Computed values

formula & space group & theory & bulk modulus in the Reuss approximation at T = 300 K from the r2SCAN meta-GGA [GPa] \\
\hline
Cu₂BeSiS₄ & I4̄2m, #121 & r²SCAN, Reuss's bound at 300 K & 89.7 \\
fluorite-type NbH₂ & - & r²SCAN, Reuss's bound at 300 K & 170 \\
ThSe₂ & Fm3̄m, #225 & r²SCAN, Reuss's bound at 300 K & 77 \\
ZrTe & P6̄m2, #187 & r²SCAN+D4, Reuss's bound at 300 K & 96 \\
Hf₃Zr₃IrAl₂ & P6̄2m, #189 & r²SCAN, Reuss's bound at 300 K & 115.4 \\
HgTl3Bi & I4mm & r²SCAN+rVV10, Reuss's bound at 300 K & 31 \\
Ti₂BN & Cmcm, #63 & r²SCAN, Reuss's bound at 300 K & 231 \\
Th₃Si₂ & P4/mbm, #127 & r²SCAN, Reuss's bound at 300 K & 89 \\